Simulation summary

Task: estimate the r2SCAN+rVV10 result for C₆H₁₆Ag₂Cl₄N₂(100) in P2₁/c (Ag-terminated, with Cl beneath).
Answer: computed electronic band gap of the surface 3.41 eV

Q: What does r2SCAN meta-GGA give for Ba₂NiCuP₂ in P6̄m2?
A: The volume is 22.7 Å³ per atom.

Q: What does r2SCAN with HSE06 band edges give for an As-for-S substitution (As_S) in AgCu₂PS₄ in I4̄2m?
A: The emission linewidth at 300 K for hole capture by the -1 charge state is 0.21 eV.

Q: What does r2SCAN+rVV10 give for HfBi₂ in Fmmm?
A: The computed VBM–CBM gap is 0.00 eV.